DFT results

When a 2D form of CdBrI (isotropic in-plane strain of +0.8%) is calculated with GGA-PBEsol (remark: without LO-TO splitting), the highest zone-center phonon is 160 cm-1.